Calculated properties

## MgCdPd3Si in R3m, -1.6% uniaxial strain along [1-100]
DFT (r2SCAN) results
remark: without LO-TO splitting
ω_max(Γ): 356 1/cm